DFT (PBEsol) run on aluminum antimonide AlSb, -1.5% axial strain in the [001] direction finished: volumetric mass density = 4.257 g/cm³, mean nearest-neighbor separation = 2.661 Å, min. Al–1NN distance = 2.661 Å, distance from Al to its farthest first-shell neighbor = 2.661 Å, average lateral strain = 0.509 % [lab value: unstrained AlSb (sphalerite, F-43m): density = 4.218 g/cm³]
DFT (PBEsol) run on Pb4SeTe3 [Pm-3m, no. 221] finished: volumetric mass density = 8.313 g/cm³, mean nearest-neighbor separation = 3.182 Å, a-axis length = 6.364 Å, average bond length from Se to its 6 closest atoms = 3.182 Å, average bond length from Te to its 6 closest atoms = 3.182 Å
DFT (PBEsol) run on rock-salt HfN [Fm-3m, no. 225], +1.6% axial strain in the [110] direction finished: volumetric mass density = 13.92 g/cm³, mean nearest-neighbor separation = 2.247 Å, min. Hf–1NN distance = 2.247 Å, distance from Hf to its farthest first-shell neighbor = 2.261 Å, average lateral strain = -0.444 % [lab value: unstrained HfN (NaCl type, Fm-3m): density = 13.936 g/cm³ (powder, 302 K, X-ray diffraction)]
DFT (PBEsol) run on rock-salt CsH [Fm-3m] finished: volumetric mass density = 3.627 g/cm³, mean nearest-neighbor separation = 3.130 Å, a-axis length = 6.259 Å, average nearest-neighbor distance at the 6-coordinate Cs site = 3.130 Å [lab value: density = 3.42 g/cm³ (cubic, 298 K), a = 6.389 Å (rock-salt)]
r2SCAN meta-GGA run on yttrium carbide YC6 [Pm-3m, no. 221] (remark: doubtful) finished: volumetric mass density = 3.994 g/cm³, average nearest-neighbor distance at the 5-coordinate C site = 1.820 Å
DFT (PBEsol) run on BCNbV [P3m1, no. 156] finished: volumetric mass density = 6.731 g/cm³, mean nearest-neighbor separation = 1.969 Å, a-axis length = 3.227 Å, cell length c = 4.560 Å, average nearest-neighbor distance at the 7-coordinate B site = 2.153 Å
DFT (PBEsol) run on cubic BN, +2.4% axial strain in the [110] direction finished: volumetric mass density = 3.456 g/cm³, mean nearest-neighbor separation = 1.559 Å, min. B–1NN distance = 1.559 Å, distance from B to its farthest first-shell neighbor = 1.582 Å, average lateral strain = -0.269 % [lab value: unstrained BN (cubic (β), F-43m): density = 3480 kg/m³]
r2SCAN meta-GGA run on cubic perovskite CdCsF3, +1% (001) biaxial strain finished: volumetric mass density = 5.483 g/cm³, mean nearest-neighbor separation = 2.433 Å, min. F–1NN distance = 2.228 Å, distance from F to its farthest first-shell neighbor = 2.266 Å, relative change in the (001) interplanar spacing = -0.688 % [lab value: unstrained CdCsF3 (perovskite (cubic), Pm-3m): density = 5.639 g/cm³ (298 K, X-ray)]
DFT (PBEsol) run on molybdenum niobium aluminum carbide MoNbAlC [P-6m2, no. 187] finished: volumetric mass density = 6.910 g/cm³, mean nearest-neighbor separation = 2.294 Å, a-axis length = 3.055 Å, cell length c = 13.55 Å, average nearest-neighbor distance at the 3-coordinate Mo site = 2.100 Å
DFT (PBEsol) run on titanium molybdenum boride Ti2MoB6 [R-3m, no. 166] finished: volumetric mass density = 5.635 g/cm³, mean nearest-neighbor separation = 1.948 Å, a-axis length = 5.257 Å, cell length c = 9.474 Å, average bond length from Mo to its 12 closest atoms = 2.362 Å, average bond length from Ti to its 12 closest atoms = 2.358 Å
DFT (PBEsol) run on rock-salt BrK finished: volumetric mass density = 2.843 g/cm³, mean nearest-neighbor separation = 3.263 Å, a-axis length = 6.527 Å, average nearest-neighbor distance at the 6-coordinate K site = 3.263 Å [lab value: density = 2.8 g/cm³, a = 6.598 Å (fcc, 298 K)]
DFT (PBEsol) run on lanthanum bismuth antimonide La4Bi3Sb [Pm-3m, no. 221] finished: volumetric mass density = 7.791 g/cm³, mean nearest-neighbor separation = 3.263 Å, a-axis length = 6.527 Å, average bond length from Sb to its 6 closest atoms = 3.263 Å, average bond length from Bi to its 6 closest atoms = 3.263 Å